Simulation summary

crystal & symmetry & method & remark & energy of mixing ΔE_mix (reference states: Pd₄Ni₅ and Pd₄Pt₅, both in space group I4/mmm) [meV/atom] \\
\hline
orthorhombic Pd₄Ni₂Pt₃ & Fmm2, no. 42 & DFT-r2SCAN & doubtful & -37.59 \\